orthorhombic AlFe<sub>2</sub>LaO<sub>6</sub> [Imm2, no. 44] was studied in HSE, where its net magnetic moment equals 1.0 μB per atom.

Within r²SCAN+SOC, the neutral point defect V<sub>In</sub> in tetragonal AlInMg [P4/nmm, no. 129] (54-atom simulation cell, with respect to the elemental phases) (remark: doubtful: it includes the strain energy of another functional's geometry) is found to have a formation energy of 0.4 eV.

Within HSE, the rhombohedral AlPdSrBa(11-20) surface [R3m, no. 160] (6.6 Å thick film) is found to have a work function of 2.6 eV.

hexagonal CuNi<sub>4</sub>La [P-6m2, no. 187] was studied in r²SCAN+rVV10, where its density of states within about 0.4 eV of the Fermi level equals 0.770 states/eV per atom, its spin polarisation near the Fermi level equals -43.17 % and its largest spin moment on one atom equals 0.337 μB.

Within MACE-MPA-0+D3(BJ) (machine-learned potential), a two-dimensional (2D) nanosheet of monoclinic ZrTeSe<sub>4</sub> [C2/m, no. 12] (1-layer-thick film) is found to have a cleavage energy of 0.4 J/m².

Within GGA-PBEsol, Bi substituting for Ti in TiAu4 [C2/m] (1 in 6) is found to have a density of states within about 0.4 eV of the Fermi level of 0.558 states/eV per atom.

Within PET-OMAD-S (machine-learned potential), cubic ordered BaTe<sub>0.75</sub>Se<sub>0.25</sub> [Im-3m, no. 229] is found to have a bulk modulus of 35 GPa.

Within HSE, rhombohedral ordered Ta<sub>1.5</sub>Nb<sub>1.5</sub>Pt [R32, no. 155] is found to have a computed band gap of 0.0 eV.

the tetragonal PtRh(001) surface [P4/nmm, no. 129] (7.7 Å thick film) was studied in GGA-PBEsol, where its surface energy equals 2.0 J/m².

Within AM05, the neutral point defect Ti<sub>i</sub> in hexagonal ordered Hf<sub>0.5</sub>Ti<sub>0.5</sub>As<sub>0.5</sub>P<sub>0.5</sub> [P6<sub>3</sub>mc, no. 186] (32-atom supercell) is found to have a density of states within about 0.4 eV of the Fermi level of 0.417 states/eV per atom.

GaAl7Sb7As [Pmm2] was studied in HSE, where its energy of mixing from GaAl7As8 and GaAl7Sb8 in the Pmm2 structure equals 20.65 meV/atom.

Within GGA-PBEsol, the point defect Ta<sub>Zr</sub> (site 4 of 6) in monoclinic IrZr<sub>10</sub>Sb<sub>5</sub> [C2, no. 5] (site fraction 1/20) is found to have a density of states within about 0.4 eV of the Fermi level of 0.773 states/eV per atom.

Within SevenNet-l3i5 (machine-learned potential), orthorhombic La<sub>2</sub>OSe<sub>2</sub> [Cmc2<sub>1</sub>, no. 36] (remark: doubtful: it relaxed to a cell whose proportions differ from the given one's by over 8%) is found to have a volume of 25 Å³ per atom.

Within rVV10, the point defect Nb<sub>Sb</sub> (3-fold site) in monoclinic Sb<sub>2</sub>AsS<sub>2</sub> [C2/m, no. 12] (site fraction 1/12) is found to have a substitution energy of 0.9 eV.

Within HSE, the point defect Au<sub>Ag</sub> in rhombohedral Ag<sub>3</sub>K<sub>2</sub>RbSb<sub>2</sub> [R-3m, no. 166] (site fraction 1/12) is found to have a computed widest gap near the Fermi level of 1.709 eV and a computed gap between filled and empty levels of 1.709 eV.

Within HSE, the tetragonal SnNbHf(100) surface [I4/mmm, no. 139] (8.0 Å thick film) (remark: doubtful: it includes the strain energy of another functional's geometry) is found to have a surface energy of 2.1 J/m².